Si2N2O (amorphous, surface groups per nm²: 1.7 NH2, 3.4 OH, 3.4 NH), etch step (*NH)(*O)SiF2 + HF(g) → (*NH)SiF3 + *OH (HF breaking the Si-O back bond, with a neighbouring group of the surface as the proton's relay; once the site has reacted with 1 HF), at the Si whose 1.62 Å bond ruptures, initially bound to F at 1.58 and 1.60 Å, O at 1.62 Å and N at 1.68 Å, lateral cell area 1.18 nm² | r²SCAN+rVV10 (remark: its edge-sharing tetrahedra may be unusually reactive; one patch of a glass that a learned potential made; one site of one small amorphous model; the surface is metastable, as it has a lower form) | new Si-F bond length in the product 1.58 Å | new N-H bond length in the product 1.01 Å | new O-H bond length in the product 1.00 Å